Computed values

- MgCaSi(010) surface in #62, thickness t = 8.8 Å: PBEsol electron affinity 3.0 eV
- Al₃Ga₂P₃As₂(010) surface in #8, thickness t = 5.9 Å: PBE electron affinity 5.0 eV
- wurtzite AlN(101̄0) surface in #186, thickness t = 8.1 Å: PBE electron affinity 3.1 eV [observed: AlN (P63mc): electron affinity = 1.9 eV]
- AlGaSc₂N₄(110) surface in #123, thickness t = 8.7 Å: PBEsol electron affinity 3.3 eV